Simulation summary

Task: estimate the DFT (r2SCAN) result for chalcopyrite LiGaTe2 (face: (2 1 1)).
Answer: area fraction of {211} facets in the Wulff shape 0.0 %